Calculations on the Ni-Cu-In compound Ni2CuIn3 (P-3m1, no. 164) with HSE12s yield a wavenumber of the lowest-lying optical phonon at the Brillouin zone centre (negative if imaginary) of 77.39 1/cm.